Calculated properties

According to LAK, the neutral V_Bi defect in demicheleite-(I) (BiSI) (24-atom supercell, referenced to the pure elements) (remark: doubtful: it includes the strain energy of another functional's geometry) has a ΔEf of 2.82 eV. At the revPBE+D3(BJ) level, the neutral Te_i defect in GaTeCl (space group Pnnm, #58) (24-atom supercell, referenced to the pure elements) (remark: doubtful: it includes the strain energy of another functional's geometry) shows a ΔEf of 1.81 eV. According to PET-OMAD-S+D3(BJ) (machine-learned potential), a neutral Ga interstitial in Ga4TeSe3 (space group P3m1) (32-atom cell, from the pure elements) (remark: doubtful: the cells may differ in a second way, such as a distortion that only some of them made, so their differences needn't come from the stated change) has a ΔEf of 1.34 eV. At the PET-OMat-S+D3(BJ) (machine-learned potential) level, the neutral V_In defect in In2Sc5N7 (space group C2/m, #12) (28-atom supercell, referenced to the pure elements) shows a ΔEf of 4.84 eV. According to DFT-LDA, the neutral V_Se defect in a sheet of GeSc2SeTe3 (28-atom supercell, referenced to the pure elements) (remark: doubtful: it includes the strain energy of another functional's geometry) has a ΔEf of 1.58 eV. At the DFT (r2SCAN) level, the neutral Pt_Ge defect in PtGe2 (space group Pnnm, #58) (24-site supercell, μ_Pt at the Pt-rich limit) shows a ΔEf of 0.33 eV. At the DFT (r2SCAN) level, the neutral Si_Hf defect in HfSiO4 (space group I41/amd, #141) (36-atom supercell, referenced to the pure elements) shows a ΔEf of 7.35 eV. According to PET-OMat-S (machine-learned potential), a neutral Zn vacancy (site 1 of 4) in MgZn2S3 (space group Cm) (36-atom cell, from the pure elements) has a ΔEf of 3.98 eV. At the DFT (PBE) level, the neutral V_Te defect (site 2 of 3) in Sn4S4SeTe3 (space group Cm, #8) (24-atom supercell, referenced to the pure elements) shows a ΔEf of 0.40 eV. At the optB86b-vdW level, the neutral O_i defect in Ta2O5 (space group Cmmm, #65) (28-site supercell, μ_O at the O-rich limit) (remark: doubtful: it includes the strain energy of another functional's geometry) shows a ΔEf of 0.39 eV. At the AM05 level, the neutral Hf_Ti defect (site 2 of 2) in Ti2ZrHfO8 (space group Pmm2, #25) (24-atom supercell, referenced to the pure elements) (remark: doubtful: it includes the strain energy of another functional's geometry) shows a ΔEf of -1.64 eV. At the DFT (PBEsol) level, the neutral W_i defect in W2AlLiO8 (space group P2, #3) (24-atom supercell, referenced to the pure elements) (remark: doubtful: it includes the strain energy of another functional's geometry) shows a ΔEf of 2.39 eV.